Simulation summary

Q: What does r2SCAN with hybrid band edges give for the 4H-SiC–amorphous Ta<sub>0.9</sub>Zr<sub>0.1</sub>O<sub>1.49</sub>N<sub>0.64</sub> interface (remark: a learned potential made the glass; this method failed a lab check: barrier for electrons)?
A: The electron barrier is -0.292 eV.

Task: estimate the r2SCAN+rVV10 with HSE06 band edges result for RbBr(110) on a cubic La<sub>2</sub>O<sub>3</sub>(110) substrate.
Answer: valence offset (film less substrate) -0.861 eV and conduction offset (film less substrate) -0.411 eV

Task: estimate the DFT-r2SCAN result for CoTa<sub>3</sub> (space group P4/mmm).
Answer: shear modulus 73 GPa and Young's modulus 195 GPa

Q: What does r2SCAN+rVV10 give for Pd<sub>2</sub>Si(0001) on PtSe<sub>2</sub>(0001)?
A: The work of separation is 1.32 J/m², the shortest distance across is 2.50 Å and the contact potential is -0.422 eV.

Q: What does HSE06 + SOC give for the Zn<sub>0.4375</sub>Cd<sub>0.5625</sub>Se/Cd<sub>0.125</sub>Mg<sub>0.875</sub>S<sub>0.625</sub>Se<sub>0.375</sub> heterojunction on a (001) Zn<sub>0.625</sub>Cd<sub>0.375</sub>Se substrate?
A: The electron barrier from the first layer into the second is 0.856 eV, the hole barrier from the first layer into the second is 0.992 eV, the computed first layer's gap is 1.67 eV and the computed second layer's gap is 3.52 eV.

Q: What does DFT-r2SCAN give for NbScBC (space group Cmcm)?
A: The formation energy is -0.69 eV per atom.

Q: What does r2SCAN+rVV10 give for NaI(110) on KNdTe<sub>2</sub>(10-14)?
A: The work of separation is 0.368 J/m², the shortest distance across is 3.12 Å and the interface dipole is -0.0923 eV.

Task: estimate the r2SCAN+rVV10 with HSE06 band edges result for Bi<sub>2</sub>In<sub>4</sub>S<sub>9</sub>(100) on a Si(110) substrate.
Answer: valence offset (film less substrate) -2.08 eV and conduction offset (film less substrate) -0.893 eV

Task: estimate the r2SCAN+rVV10 result for TiAl(101) on hexagonal GaN(11-20).
Answer: shortest distance across 1.95 Å and interface dipole -0.164 eV

Q: What does DFT-r2SCAN give for Al<sub>3</sub>Mo (space group Immm)?
A: The formation energy is -0.31 eV per atom.

Q: What does DFT-r2SCAN give for Nb<sub>7</sub>S<sub>8</sub> (space group P-6m2)?
A: The net magnetic moment is 0.00 μB per atom.

Task: estimate the r2SCAN+rVV10 with HSE06 band edges result for Pm-3m KMgF3(110) on R-3m RbNdO2(10-14) (remark: 4f levels left out).
Answer: valence offset (film less substrate) -4.71 eV and conduction offset (film less substrate) 0.295 eV

Q: What does r2SCAN+rVV10 give for ZrPtGe(001) on Cs<sub>2</sub>Se<sub>3</sub>(110) (remark: this method failed a lab check: work of separation)?
A: The work of separation is 1.40 J/m².

Task: estimate the r2SCAN+rVV10 with HSE06 band edges result for Ir<sub>2</sub>P(100) deposited on Si(100) (remark: this method failed a lab check: a barrier's change between two metals on one substrate).
Answer: electron barrier 0.514 eV and hole barrier 0.602 eV

Q: What does r2SCAN+rVV10 give for hexagonal BN(0001) on ThSe<sub>2</sub>(001)?
A: The work of separation is 0.334 J/m², the shortest distance across is 3.19 Å and the interface dipole is -0.881 eV.

Q: What does a dielectric-dependent hybrid + SOC give for the β-Al<sub>0.75</sub>In<sub>0.25</sub>GaO<sub>3</sub>/β-Al<sub>1.25</sub>In<sub>0.5</sub>Ga<sub>0.25</sub>O<sub>3</sub> heterojunction on a (010) β-Al<sub>1.25</sub>In<sub>0.5</sub>Ga<sub>0.25</sub>O<sub>3</sub> substrate (remark: this method failed a lab check: barrier for holes)?
A: The hole barrier from the first layer into the second is 0.191 eV.

Q: What does DFT-PBEsol give for BiScHf2O8 (space group P2)?
A: The shear modulus is 61 GPa and the Young's modulus is 160 GPa.

Task: estimate the r2SCAN+rVV10 result for Ag(100) on MnAl(101).
Answer: work of separation 2.33 J/m², shortest distance across 2.56 Å and contact potential -0.441 eV

Task: estimate the r2SCAN+rVV10 with HSE06 band edges result for ZnTe(110) on a MgTe<sub>2</sub>O<sub>5</sub>(001) substrate.
Answer: valence offset (film less substrate) 0.556 eV and conduction offset (film less substrate) -0.681 eV

Q: What does DFT-r2SCAN give for the (0001) surface of Cs3ScNb2O8 (space group P-3m1)?
A: The surface energy is 0.29 J/m².

Q: What does r2SCAN+rVV10 give for SrF<sub>2</sub>(110) on Sr<sub>3</sub>SiO(100)?
A: The work of separation is 0.693 J/m², the shortest distance across is 2.42 Å and the interface dipole is -1.16 eV.

Task: estimate the r2SCAN+rVV10 result for CaS(100) on NdOCl(001), coincidence cell 2.
Answer: work of separation 0.246 J/m², shortest distance across 3.34 Å and interface dipole 0.137 eV

Task: estimate the r2SCAN+rVV10 with HSE06 band edges result for Fm-3m TaN(100) on P42/nmc HfO2(101), fit 2 (remark: this method failed a lab check: a barrier's change between two metals on one substrate).
Answer: electron barrier 1.36 eV and hole barrier 4.94 eV

Q: What does r2SCAN+rVV10 give for Cmcm CaAg(010) on P63mc AlN(10-10) (remark: this method failed a lab check: work of separation)?
A: The work of separation is 1.66 J/m².